DFT results

Within r2SCAN meta-GGA, Hf₄Ta₂C₅ (C2/m) is found to have a bulk modulus K of 234 GPa.